{"formula": "Fm-3m Ni(100) on I-42m Cu2HgGeS4(001)", "xc": "r²SCAN+rVV10 with HSE06 band edges", "remark": "this method failed a lab check: a barrier's change between two metals on one substrate", "electron barrier [eV]": 0.42, "hole barrier [eV]": 0.66}
{"formula": "In/GaN(000-1) Schottky contact", "xc": "r²SCAN with HSE06 band edges", "remark": "this method failed its lab check", "electron barrier [eV]": 1.64, "hole barrier [eV]": 1.52}
{"formula": "NbPtSi/GaN(0001) Schottky contact", "xc": "r²SCAN with HSE06 band edges", "remark": "this method failed its lab check", "electron barrier [eV]": 1.10, "hole barrier [eV]": 2.06}
{"formula": "NiAl(110) on K-ended KMgF3(001) (cubic perovskite structure)", "xc": "r²SCAN+rVV10 with HSE06 band edges", "remark": "the interface didn't stay intact", "electron barrier [eV]": 3.85}
{"formula": "Hf2Si/diamond(001) Schottky contact", "xc": "r²SCAN with HSE06 band edges", "remark": "this method failed its lab check", "electron barrier [eV]": 3.82, "hole barrier [eV]": 1.47}
{"formula": "ThNi2(10-11) contact to RbH(100)", "xc": "r²SCAN+rVV10 with HSE06 band edges", "remark": "this method failed a lab check: a barrier's change between two metals on one substrate", "electron barrier [eV]": 0.49, "hole barrier [eV]": 3.41}
{"formula": "Zr3Si2/GaSb(001) Schottky contact", "xc": "r²SCAN with HSE06 band edges", "remark": "this method failed its lab check", "electron barrier [eV]": 0.74, "hole barrier [eV]": -0.21}
{"formula": "Ta2C on α-Ga2O3(0001)", "xc": "r²SCAN with HSE06 band edges", "remark": "this method failed its lab check", "electron barrier [eV]": -0.04, "hole barrier [eV]": 4.66}
{"formula": "HfNi2Si2 on ZnS(110)", "xc": "r²SCAN with HSE06 band edges", "remark": "this method failed its lab check", "electron barrier [eV]": 1.49, "hole barrier [eV]": 1.87}
{"formula": "Zr3Co on SiGe(110)", "xc": "r²SCAN with HSE06 band edges", "remark": "this method failed its lab check", "electron barrier [eV]": 0.48, "hole barrier [eV]": 0.55}
{"formula": "Ir(111) on HfO2(101) (tetragonal zirconia structure)", "xc": "r²SCAN+rVV10 with HSE06 band edges", "electron barrier [eV]": 3.11}
{"formula": "In(101) contact to Sr3V2O8(0001)", "xc": "r²SCAN+rVV10 with HSE06 band edges", "remark": "this method failed a lab check: a barrier's change between two metals on one substrate", "electron barrier [eV]": 1.70, "hole barrier [eV]": 3.53}
{"formula": "Cmcm NiB(010) on Pm-3m BaZrO3(100)", "xc": "r²SCAN+rVV10 with HSE06 band edges", "remark": "this method failed a lab check: a barrier's change between two metals on one substrate", "electron barrier [eV]": 1.30, "hole barrier [eV]": 3.38}
{"formula": "V(110) on CaO(110) (rock salt structure)", "xc": "r²SCAN+rVV10 with HSE06 band edges", "electron barrier [eV]": 1.28}
{"formula": "YIr on ZnO(10-10)", "xc": "r²SCAN with HSE06 band edges", "remark": "this method failed its lab check", "electron barrier [eV]": -0.06, "hole barrier [eV]": 2.56}
{"formula": "TaC/Ge(111) Schottky contact", "xc": "r²SCAN with HSE06 band edges", "remark": "this method failed its lab check", "electron barrier [eV]": 0.51, "hole barrier [eV]": 0.14}
{"formula": "Re(0001) deposited on rock salt-structured CaO(110)", "xc": "r²SCAN+rVV10 with HSE06 band edges", "electron barrier [eV]": 1.78}
{"formula": "Nb(110) contact to hexagonal CdSe(10-10)", "xc": "r²SCAN+rVV10 with HSE06 band edges", "remark": "this method failed a lab check: a barrier's change between two metals on one substrate", "electron barrier [eV]": 0.14, "hole barrier [eV]": 1.32}
{"formula": "Mg on β-Ga2O3(100)", "xc": "r²SCAN with HSE06 band edges", "remark": "this method failed its lab check", "electron barrier [eV]": -0.04, "hole barrier [eV]": 4.23}
{"formula": "Ti2GaC(0001) contact to TeO2(100)", "xc": "r²SCAN+rVV10 with HSE06 band edges", "remark": "this method failed a lab check: a barrier's change between two metals on one substrate", "electron barrier [eV]": 2.63, "hole barrier [eV]": 1.50}
{"formula": "HfNi2Si2/Cd2SeTe(110) Schottky contact", "xc": "r²SCAN with HSE06 band edges", "remark": "this method failed its lab check", "electron barrier [eV]": -0.09, "hole barrier [eV]": 1.19}
{"formula": "ErAu/SiGe(001) Schottky contact", "xc": "r²SCAN with HSE06 band edges", "remark": "this method failed its lab check; 4f levels left out", "electron barrier [eV]": 0.36, "hole barrier [eV]": 0.67}
{"formula": "LaPt5/ZnO(10-10) Schottky contact", "xc": "r²SCAN with HSE06 band edges", "remark": "this method failed its lab check", "electron barrier [eV]": 0.00, "hole barrier [eV]": 2.50}
{"formula": "NiSi on Si(110), with segregated P", "xc": "r²SCAN with HSE06 band edges", "remark": "this method failed its lab check", "electron barrier [eV]": 0.35, "hole barrier [eV]": 0.77}